With Stillinger-Weber (force field), we obtain for HgCdTe2 in P63mc (remark: without LO-TO splitting) a highest zone-center phonon frequency of 198 cm-1. Calculations on AlBNSb in Pmm2 with PW91 (remark: doubtful: it includes the strain energy of another functional's geometry) yield a formation energy of -0.1 eV/atom. With r2SCAN meta-GGA, we obtain for rock-salt GaN a bulk modulus of 246 GPa. In experiments on it, the bulk modulus is 208 GPa (rock salt, high-pressure phase, bulk sample, high-pressure X-ray diffraction). With r2SCAN meta-GGA, we obtain for Al10P8SbAs in Pm a hole mass (harmonic mean over directions) of 0.328 m_e. Calculations on InGa2Al3As6 in Cm (-0.5% (001) biaxial strain) with DFT (PBEsol) yield a longest distance from Ga to its first shell of neighbours of 2.488 Å and a strain normal to the (001) plane of 0.277 %. With r2SCAN meta-GGA, we obtain for SnSi4Ge5 in I-4 (-0.5% axial strain in the [001] direction) a hole mass (harmonic mean over directions) of 0.140 m_e, an energy relative to the unstrained cell of 0.215 meV/atom and a uniaxial stress, positive in tension of -0.542 GPa. Calculations on body-centered tetragonal ZnO with revPBE yield a calculated smallest direct gap of 0.895 eV. When ZnO (P63mc) is measured, the band gap is 3.2 eV (bulk). With DFT (PBEsol), we obtain for FeCoSi4 in R-3m (15 GPa) a lattice constant a of 3.695 Å, a lattice constant c of 18.09 Å, a density of 5.290 g/cm³, a mean distance to the nearest neighbour of 2.261 Å, a shortest distance from Si to its first shell of neighbours of 2.260 Å and a longest distance from Si to its first shell of neighbours of 2.267 Å. With DFT (PBEsol), we obtain for Sc3InAlN5 in R3m a lattice constant a of 3.139 Å, a lattice constant c of 38.33 Å, a density of 5.281 g/cm³, a mean distance to the nearest neighbour of 2.196 Å, a shortest distance from N to its first shell of neighbours of 2.116 Å and a longest distance from N to its first shell of neighbours of 2.313 Å. Calculations on BaCaHfZrO6 in Pmmm with r2SCAN meta-GGA yield a mean electron effective mass of 0.50 m_e. With GW (G₀W₀@PBE), we obtain for Zn2SSe in P-4m2 (+2.4% axial strain in the [001] direction) a calculated band gap of 2.4 eV. With DFT (PBE), we obtain for AlSi2TaO8 in I-4m2 (on the lattice of ScSi2TaO8) a hole mass (harmonic mean over directions) of 2.289 m_e. Calculations on ZnP4 in P21/c with DFT (PBEsol) yield a volume of 18 Å³/atom. Calculations on Mn4NiO5 in Amm2 with r2SCAN meta-GGA yield a net magnetic moment of 0.3 μB/atom. With WC, we obtain for SnSiGe2 in P-4m2 (uniaxially strained by +3.6% along [001], zero transverse strain) an energy relative to the unstrained cell of 8.701 meV/atom and a uniaxial stress, positive in tension of 3.086 GPa. With SevenNet-l3i5 (machine-learned potential), we obtain for AgZn3SbO6 in R-3c a formation energy of -1.1 eV/atom. Calculations on PbSb2O6 in R-3m (4.5 GPa) with DFT (PBEsol) yield a calculated smallest direct gap of 2.371 eV. With r2SCAN meta-GGA, we obtain for Li2VTe2 in P-4m2 (remark: doubtful: it includes the strain energy of another functional's geometry) a formation energy of -0.8 eV/atom. With r2SCAN+D3(BJ), we obtain for CuSn3O4 in Fmm2 a calculated band gap of 0.8 eV. With r2SCAN meta-GGA, we obtain for Nb4VS8 in P63/mmc a net magnetic moment of 0.1 μB/atom. With PET-OMat-S (machine-learned potential), we obtain for Cr3MnSe4 in P2/m (remark: not the ground state) a bulk modulus of 44 GPa. With DFT (PBE), we obtain for Mg2Zn3O5 in Cm a lowest optical phonon at the zone centre (negative if imaginary) of 104.6 cm⁻¹. Calculations on Ruddlesden–Popper Sr3V2O7 in I4/mmm with DFT-LDA yield a density of states within about 0.4 eV of the Fermi level of 0.301 states/eV per atom. With DFT (PBEsol), we obtain for BaPbHf2O6 in Pmm2 a bulk modulus of 161 GPa. With GFN1-xTB (tight binding), we obtain for HfTi7N8 in P2/m (-0.5% (100) biaxial strain) an energy relative to the unstrained cell of 0.359 meV/atom and a mean in-plane stress, positive in tension of -2.026 GPa. Calculations on CdSnO2 in P4mm with r2SCAN+rVV10 yield a volume of 17 Å³/atom. With rev-vdW-DF2, we obtain for GeSi3C6 in R3m (at 8 GPa) a density of states within about 0.2 eV of the Fermi level of 0.225 states/eV per atom. With DFT (PBE), we obtain for Al2TaNbO8 in Cm (-1% (001) biaxial strain) a volume of 12 Å³/atom. With DFT (PBEsol), we obtain for TiNiGe2Si2 in C2 a density of states within about 0.2 eV of the Fermi level of 0.529 states/eV per atom. With r2SCAN meta-GGA, we obtain for LiCdH2 in P4/mmm (at 2.5 GPa) a change in volume of -5.045 %. With r2SCAN meta-GGA, we obtain for MoC2 in P6222 a formation energy of 1.2 eV/atom. With DFT (PBE), we obtain for InGa2AlO6 in Cm (-2% axial strain in the [001] direction) a lattice constant a of 12.71 Å, a lattice constant b of 3.133 Å, a lattice constant c of 5.865 Å, a density of 5.495 g/cm³, a mean distance to the nearest neighbour of 1.895 Å and a shortest distance from Ga to its first shell of neighbours of 1.837 Å.